First-principles data

When Cu$_{2}$NF (space group P$\bar{4}$m2) ((001)-plane biaxial strain: -1.6%) is calculated with PET-MAD-S 1.6 (machine-learned potential), the energy relative to the unstrained cell is 2.627 meV/atom and the mean in-plane stress, positive in tension is -2.339 GPa.
We ran PBEsol on InN ([0001] axis strained uniaxially by -1.5%) and found that its energy relative to the unstrained cell is 1.980 meV/atom and its uniaxial stress, positive in tension is -2.506 GPa.
We ran revPBE on 4H-SiC ((0001)-plane biaxial strain: -2.4%) and found that its energy relative to the unstrained cell is 24.15 meV/atom and its mean in-plane stress, positive in tension is -15.05 GPa.
When BaTiO$_{3}$ (space group Amm2) (+4.5% [100] uniaxial strain, lateral dimensions fixed) is calculated with PBE, the energy relative to the unstrained cell is 18.31 meV/atom and the uniaxial stress, positive in tension is 9.408 GPa.